DFT results

* Al4Sb3As (P-43m), S at the As position (S_As), ordered alloy, at the chemical-potential limit that minimizes the defect formation energy, μ_S = -2.1 eV and μ_As = -1.22 eV referenced to the elements: r2SCAN+rVV10 with HSE06 band edges (remark: not checked against measurements) formation energy E_f of the defect with charge +1 for a Fermi level at the top of the valence band 0.01 eV, formation energy E_f of the defect with charge -1 for a Fermi level at the top of the valence band 3.18 eV, E_form (EF at midgap) 0.72 eV
* intermediate of the gas-phase ligand exchange Ni(CH2CHCH2)2 + SiH3N(CH3)2 → Ni(CH2CHCH2)(N(CH3)2) + SiH3CH2CHCH2, 2S+1 = 1, both reactant-side and product-side bonds present: PW6B95-D3(BJ)//ωB97X-D3(BJ) (remark: not checked against measurements) H(298 K) − ΣH(free reactants, 298 K) 60.8 kJ/mol
* amorphous Ga2O3, O atom (bonded to 3 Ga; 2.85 Å from the defect) at interstitial H (charge -1; as H on metal; nearest metals Ga at 1.6 Å, Ga at 1.8 Å, Ga at 2.8 Å, Ga at 2.8 Å and Ga at 3.0 Å): HSE06 on r2SCAN geometries (remark: such values missed their lab check; a learned potential made the glass; usually not the lowest form at this charge; includes a lasting rearrangement of the glass) ¹⁷O NMR quadrupolar coupling parameter C_Q 6.21 MHz
* amorphous hydrogenated silicon-rich nitride (SiN:H) with 13 atomic percent hydrogen (simulation cell Si52N56H16), reaction Si-H + H2 → Si-H + H2 of one molecule with one Si-H bond, mean value for 3 representative bonds: r2SCAN on r2SCAN+rVV10 geometries (remark: the same calculation in r2SCAN+rVV10 missed its lab check on reaction energies; the glass is a bond-switching model; an exchange, so it measures only a rearrangement of the glass) reaction energy (relative to the gas-phase molecule and pristine glass, by-product in the gas phase, negative if exothermic) 0.00 eV
* cobalt at the coincidence-lattice interface between the (110) face of Mo and the (0001) face of Ti, one impurity atom per 1.05 nm², near-coincidence match of 15:14 surface cells, in-plane rotation 0.4°, misfit accommodated by straining the titanium 1.4% and -0.6%: PBEsol (remark: not checked against measurements; an idealized interface, with no sites tried inside the Ti; the partner has distorted) energy change on moving the solute from a substitutional site in bulk Mo to the most stable segregation site -2.32 eV
* gas-phase reaction Hf(CH3O)(OH)3 + H2O → Hf(OH)4 + CH3OH: transition-state theory with Eckart tunneling on ωB97M-V//ωB97X-D3(BJ) (remark: this method missed its lab check on rates; overstated, as the saddle lies below the reactants) log10 rate constant (cm3 molecule-1 s-1, 100 °C, high-P limit) -13.7, log10 rate constant (cm3 molecule-1 s-1, 200 °C, high-P limit) -13.8, log10 rate constant (cm3 molecule-1 s-1, 300 °C, high-P limit) -13.8, log10 rate constant (cm3 molecule-1 s-1, 400 °C, high-P limit) -13.8
* isolated ZnO(0001) slab of 7 cation planes built from the P6_3mc wurtzite phase, 2×2 cell, with 2 × (OH⁻ added on the positive face and H⁺ added on the negative face), doped with 2 N for O and 1 O vacancy per 36 Å² cell, dopants in the outermost cation layer at the polarization's positive face: r2SCAN+rVV10 (remark: not checked against measurements; sensitive to the arrangement of H) dopant-induced shift in the vacuum-level step ΔE_vac (P+ surface minus P− surface) 0.61 eV
* SH/H-terminated Ge(100)-(2×1) (one of each per dimer, all SH on the same side of the dimer row), Cl atom (in Cl3Hf; bonded to Hf; Cl-Hf 2.38 Å; one of 2 alike) of the adsorbed product of the step S-H* + HfCl4 → S-HfCl3* + HCl, coverage 0.78 × 10¹⁴ cm⁻²: HSE06 ΔSCF on r2SCAN+rVV10 geometries (remark: not checked against measurements; the product may have lower forms) Cl 2p3/2 binding energy shift relative to Cl bonded to Hf in gas-phase HfCl4 -2.56 eV
* amorphous ternary oxide containing gallium and zinc in a mole ratio of 1 to 2, O atom (bonded to 1 Ga and 2 Zn; 3.89 Å from the defect) at interstitial H (charge -1; as a hydroxyl; nearest metals Zn at 2.5 Å, Ga at 2.5 Å, Zn at 2.6 Å, Ga at 2.7 Å and Zn at 2.8 Å): r2SCAN (remark: such values missed their lab check; a learned potential made the glass; it may ionize in a larger cell; metals trap two of the electrons, and in HSE06 such forms are almost never as stable as charge +1) ¹⁷O NMR quadrupolar coupling parameter C_Q 5.66 MHz, EFG asymmetry parameter η 0.36
* alpha-quartz SiO2 (P3221), vacancy of O next to interstitial H, net spin 0 μB at charge +1 and 1 μB at charge 0: DD-r2SCAN (remark: one charge is never the lowest (negative U); one vibration describes it poorly; from an extrapolated curve; such barriers missed their lab check, and real ones can be far lower) classical barrier for electron capture at charge state +1 (configuration-coordinate diagram) 0.03 eV, Marcus activation energy for electron capture by the defect in charge state +1 0.00 eV
* gas-phase protolysis Pt(MeCp)(CH3)3 + CH3C(O)OH → Pt(CH3C(O)O)(CH3)3 + MeCpH, MeCpH: 1-methylcyclopentadiene: transition-state theory with Eckart tunneling on r2SCAN-D4//ωB97X-D3(BJ) (remark: the same calculation in ωB97M-V missed its lab check on rates; part of the path wasn't followed, so the barrier may be higher) log10 rate constant (cm3 molecule-1 s-1, 100 °C, high-P limit) -21.2, log10 rate constant (cm3 molecule-1 s-1, 200 °C, high-P limit) -20.0, log10 rate constant (cm3 molecule-1 s-1, 300 °C, high-P limit) -19.1, log10 rate constant (cm3 molecule-1 s-1, 400 °C, high-P limit) -18.5
* rearranged amorphous Si3N4 with NH2 and NH, then modified by adding 6.9 HF per nm², recoil ejection of SiF2 from the surface, surface-normal impulse toward the vacuum on all of SiF2, linked to the slab by 2 Si–N bonds, its Si located 3.41 Å below the uppermost atom, 1.16 nm² cell at 0 K: HSE06 on r2SCAN geometries (remark: not checked against measurements; a learned potential made the glass) energy to remove a neutral SiF2 fragment to infinity without any relaxation 8.46 eV
* Si-H bond breaking by aqueous NH2O⁻ etchant on silicon (Si(SiH3)(OH)2-H cluster model), 1 M etchant, 3 more waters treated explicitly, associative channel: ωB97M-V/SMD//B3LYP-D4 (remark: this method missed its lab check) electronic energy of the post-reaction complex with respect to the separated reactants -137.5 kJ/mol
* an extra Ni atom in amorphous SiOₓ with x = 1.75, mean over cells' lowest sites: HSE06 on r2SCAN geometries (remark: not checked against measurements; the glass is a bond-switching model) trap level Et − Ev (2+/1+) 0.55 eV, trap level Et − Ev (1+/0) 2.79 eV, trap level Et − Ev (0/1-) 4.38 eV
* α-Al2O3 (R-3c), complex formed by Hf at the Al position and La at the Al position (Hf_Al–La_Al), charge 0, spin 1/2, about C3 symmetry, nucleus: Al with 6 O at 1.84 to 2.01 Å, 3.57 Å from the atom with the most spin, mean of 3 alike: DD-PBE0 on HSE06 geometries (remark: the isotropic part lacks core polarization) isotropic ²⁷Al HFCC 2.94 MHz, ²⁷Al anisotropic hyperfine constant b (A∥ = a + 2b) 0.49 MHz
* rock-salt MgO, Rh at the Mg position (Rh_Mg), charge 0, spin 1/2, about D4h symmetry, nucleus: Mg with 6 O at 1.98 to 2.12 Å, 4.26 Å from the atom with the most spin, mean of 2 alike: PBEsol on HSE06 geometries e²qQ/h for ²⁵Mg -6.12 MHz, spin density integrated over the atom's Voronoi cell 0.010 electrons